Simulation summary

Calculations on gaseous C10H24Cl2GeN6 (SMILES CN(C)C(=[N][Ge]([Cl])([Cl])[N]=C(N(C)C)N(C)C)N(C)C) (from the crystal with space group P21/c, 4 formula units per primitive cell) with rev-vdW-DF2 yield a permanent electric dipole moment (μ) of 3.90 D, a Ge-Cl bond length (avg.) of 2.217 Å and a Ge-N bond length (avg.) of 1.805 Å. Calculations on CH3 adsorbed on Si(100)-(2×1) with one OH and one H per dimer, all OH on the same side of the row (intact molecule, surface coverage 0.85 nm^-2) with r²SCAN+rVV10 (remark: a self-trapped state could be lower; the gap nearly closes, so it's sensitive to the cell and method; at best metastable, as a reacted form is lower in r2SCAN+rVV10; a bond of the surface opens) yield an adsorption-induced change in vacuum level, ΔE_vac of -0.39 eV and an absolute Hirshfeld spin moment of the adsorbate of 0.01 μ_B. Calculations on an O atom (bonded to 3 Co of the surface) of adsorbed atomic O on clean Co(0001) (adsorbed at an areal density of 1.19/nm²) with r²SCAN+rVV10 yield an adsorbate–surface O–Co bond length of 1.85 Å and a vertical offset Δz from the highest non-H atom of the pre-adsorption surface of 1.2 Å. Calculations on the homogeneous gas reaction in which SiHCl3 and SiH2Cl2 swap ligands to yield SiCl4 and SiH3Cl with transition-state theory with Eckart tunneling on PBE0-D3(BJ)//ωB97X-D3(BJ) (remark: not checked against measurements) yield a log10 k_HPL at 100 °C (k in cm³/molecule/s) of -38.9, a log10 k_HPL at 200 °C (k in cm³/molecule/s) of -33.8, a log10 k_HPL at 300 °C (k in cm³/molecule/s) of -30.4 and a log10 k_HPL at 400 °C (k in cm³/molecule/s) of -28.0. Calculations on the gas-phase reaction InMe2(OSiMe3) → InMe2 + OSiMe3 with ωB97M(2)//PBE0-D3(BJ) (remark: not checked against measurements) yield a BDE at 298 K of 418.5 kJ mol⁻¹. Calculations on the gas-phase dissociative electron attachment e⁻ + GeH(OMe) → Ge(OMe) + H⁻ with B2GP-PLYP-D3(BJ)//ωB97X-D3(BJ) (remark: not checked against measurements) yield a thermochemical reaction threshold ΔE(0 K) of 2.32 eV. Calculations on a-SiO2/a-InGaZnO4 interface with a nearby oxygen vacancy (1.3 Å from interface 1 in a-InGaZnO4, coordinated by 1 Ga and 2 In, E_F at the a-InGaZnO4 VBM, chemical potential referenced to O2 molecules) with HISS (remark: one site in one model; not checked against measurements) yield a defect formation energy in charge state +1 of 1.38 eV. With PBEsol with a finer k-mesh on r²SCAN+rVV10 geometries, we obtain for a polar tetragonal (P4mm) KNbO3(001) slab between the (001) faces of two short-circuited iridium electrodes (17 cation planes thick, ending in KO, fcc Ir strained to fit the film, abrupt single-domain model) (remark: the same calculation in HSE06 missed its lab check; carriers spilled into the film in r2SCAN+rVV10, so barriers and fields reflect a pinned band edge, not the interface) an electron SBH at the interface on the tail side of the polarization vector of 0.37 eV, an n-type SBH (polarization into the interface) of -0.03 eV, a hole barrier Φ_h at the interface with negative bound polarization charge of 1.18 eV and a hole Schottky barrier height with polarization pointing toward the interface of 1.58 eV. With r²SCAN+rVV10, we obtain for an N atom (bonded to 2 C and Hf; one of 3 alike) of intact adsorbed Hf(NEtMe)4 on OH-terminated amorphous SiO2 (4.1 OH nm⁻²) (adsorbed at an areal density of 0.69/nm²) (remark: one small patch, and a learned potential made the glass; the surface is metastable, as it has a lower form; at best metastable, as a reacted form is lower) a min. N-C bond distance of 1.45 Å, a distance from N to its farthest bonded C neighbor of 1.46 Å, a bond distance R(N–Hf) of 2.03 Å and a vertical offset Δz from the highest non-H atom of the pre-adsorption surface of 1.8 Å. Calculations on the gas-phase dissociative electron attachment e⁻ + BCl2(OPh) → BCl(OPh)⁻ + Cl with ωB97M-V//ωB97X-D3(BJ) (remark: not checked against measurements) yield a thermochemical reaction threshold ΔE(0 K) of 3.98 eV. With r²SCAN+rVV10, we obtain for a free-standing (011) slab of polar orthorhombic (Pca21) Hf0.5Zr0.5O2 with 8 cation layers (polar axis along c, alternating Hf/Zr layers, substitution of 2 Cl for one O, 1 per face per 37 Å² cell, face polarity labels taken from the as-cut slab) (remark: not checked against measurements; the film left that phase as it relaxed, and what it became depends on the search) a half the slab's total excess 2D stress along the 5.25 Å lattice vector (tensile positive) of 1.04 N/m, an excess stress per surface transverse to the 5.25 Å cell edge (positive values tensile) of 1.37 N/m and a magnitude of the excess shear stress per face along the 5.25 Å cell edge of 0.34 N/m. Calculations on one impact of a neutral 56 eV Ar atom on (0001) surface of graphite (incident along the normal, aimed at a point 0.1 Å from the highest C atom, on a line that passes 0.10 Å from C at the top and 1.36 Å from C at the top, slab at 0 K, depths below the host's highest atom, negative above it) with r²SCAN molecular dynamics (remark: one trajectory, not a mean) yield a projectile depth after 0.8 fs of -3.42 Å, a projectile depth after 4.7 fs of -2.77 Å, a projectile depth after 8.7 fs of -2.12 Å, a projectile depth after 12.9 fs of -1.48 Å, a projectile depth after 16.7 fs of -0.97 Å and a projectile depth after 18.7 fs of -0.79 Å. Calculations on NH2 on beta-Si3N4 (0001) having 6.0 OH/nm² plus 6.0 NH/nm² (intact molecule, surface coverage 0.67 nm^-2) with r²SCAN+rVV10 (remark: the surface is metastable, as it has a lower form) yield a slab deformation energy of 0.16 eV, a deformation energy of the adsorbate of 0.00 eV, an interaction term of the adsorption energy, with adsorbate and surface in their deformed geometries of -0.71 eV, a nonlocal dispersion contribution to the adsorption energy of -0.09 eV, a ΔZPVE upon adsorption of 0.10 eV and a maximum adsorbate vibrational wavenumber (harmonic approximation) of 3488 cm⁻¹. Calculations on the reaction Si-O + HF → Si-F + H-O of one molecule with one Si-O bond in fluorosilicate glass (SiOF) with 7% F (modelled as Si36F8O68) (at one 1.62 Å bond picked as typical, with the attacked Si bonded to 4 O, and the leaving O to 2 Si at an angle of 150° to the bond) with transition-state theory on r²SCAN+rVV10 (remark: not checked against measurements; the glass is a bond-switching model; no tunnelling or back reaction) yield a log10 of the pre-exponential factor in s⁻¹ at 900 °C, including the zero-point contribution of 12.4. With HISS, we obtain for a substitutional nitrogen impurity (N_O) in amorphous In-Ga-Zn-O of composition In:Ga:Zn = 2:1:3 (remark: a learned potential made the glass; not checked against measurements, and a related check on crystals missed; the sites that gave a value needn't be typical) a standard deviation over sites of the reaction energy for filling the O vacancy from ½N2 (charge 0 when empty, -1 when filled, Fermi level at the CBM) of 0.51 eV and a standard deviation over sites of the reaction energy for filling the O vacancy from ½N2 (charge +2 when empty, -1 when filled, Fermi level at the CBM) of 0.75 eV. With LC-ωPBE-D3(BJ)/SMD//B3LYP-D4, we obtain for the cleavage of the Si–H bond in the Si(GeH3)2(SiH3)–H cluster model of SiGe by OH⁻ in aqueous solution (extra explicit waters: 3, etchant: 1 M, mechanism: associative) (remark: this method missed its lab check; the change with temperature is unreliable) a log10 of the per-bond transition state theory rate in s⁻¹ at 80 °C in 1 M etchant of -1.8.